α-cristobalite SiO2 (101) with silanol number αOH = 4.9 nm⁻² (single silanols), C atom (bonded to 3 H and Al; C-Al 1.96 Å) of intact adsorbed AlMe2Cl, at a coverage of 0.61/nm² by r²SCAN ΔSCF on r²SCAN+rVV10 geometries (remark: not checked against measurements) => core-level C 1s binding-energy shift (relative to C bonded to 3 H and Al in gaseous AlMe2Cl) -0.91 eV, initial-state part of the C 1s shift (relative to C bonded to 3 H and Al in gaseous AlMe2Cl) -0.16 eV, final-state (screening) part of the C 1s shift (relative to C bonded to 3 H and Al in gaseous AlMe2Cl) -0.75 eV